Computed values

PBE gives Ga2PN (No. 115) an energy of mixing from GaN and GaP in the F-43m structure of 229.3 meV/atom.